Computed values

Crystal, Symmetry, experimental value, Method, Result
RbBaAlF6, No. 216, -, DFT (r2SCAN), density 4.44 g/cm³; energy above competing phases 8 meV/atom; cohesive energy 5.14 eV/atom
Te7O12F4, P1, -, r²SCAN+rVV10, density 5.34 g/cm³; energy above competing phases 49 meV/atom; cohesive energy 3.75 eV/atom
AgScS2, No. 166, -, DFT (r2SCAN), density 4.63 g/cm³; energy above competing phases 31 meV/atom
lautite (CuAsS), No. 62, "CuAsS (lautite, Pna21): density = 4.9 g/cm³ (measured)", r²SCAN+rVV10, density 4.96 g/cm³; energy above competing phases -22 meV/atom; cohesive energy 3.66 eV/atom
ordered Cs0.5K0.5IF2, No. 12, -, r²SCAN+rVV10, density 4.13 g/cm³; energy above competing phases 29 meV/atom; cohesive energy 3.04 eV/atom
Tm3ScNi8Sn4, No. 187, -, DFT (r2SCAN), density 9.34 g/cm³; energy above competing phases 7 meV/atom; states at Fermi level 0.55 per eV per atom
CsCu12Se12, No. 69, -, r²SCAN+rVV10, density 5.44 g/cm³; cohesive energy 3.53 eV/atom; states at Fermi level 0.61 per eV per atom
zinc nickel cyanide (ZnNi(CN)4), No. 119, -, DFT (r2SCAN), density 2.17 g/cm³; energy above competing phases 260 meV/atom; cohesive energy 5.39 eV/atom
KTl2NbTe4, No. 121, -, r²SCAN+rVV10, density 6.05 g/cm³; energy above competing phases 15 meV/atom; cohesive energy 3.38 eV/atom
Al4O2(BO4)(BO3), No. 36, -, DFT (r2SCAN), density 3.02 g/cm³; energy above competing phases 29 meV/atom; cohesive energy 6.53 eV/atom
inverse perovskite Sc3AlN, -, -, DFT (r2SCAN), density 3.42 g/cm³; energy above competing phases -80 meV/atom; cohesive energy 5.29 eV/atom; states at Fermi level 0.48 per eV per atom
Li2RuP2, No. 127, -, DFT (r2SCAN), density 4.25 g/cm³; energy above competing phases 47 meV/atom; cohesive energy 3.96 eV/atom; states at Fermi level 0.20 per eV per atom
Sr6PtAs, No. 148, -, DFT (r2SCAN), density 3.70 g/cm³; energy above competing phases 82 meV/atom; cohesive energy 3.05 eV/atom; states at Fermi level 0.47 per eV per atom
K2ZnGeO4, No. 82, -, DFT (r2SCAN), density 3.84 g/cm³; energy above competing phases -23 meV/atom; cohesive energy 4.18 eV/atom
LiCl3·2H2O, No. 10, -, r²SCAN+rVV10, density 1.69 g/cm³; energy above competing phases 49 meV/atom; cohesive energy 3.14 eV/atom
Ti4AlSiC2, No. 187, -, DFT (r2SCAN), density 4.21 g/cm³; cohesive energy 6.10 eV/atom; states at Fermi level 0.373 per eV per atom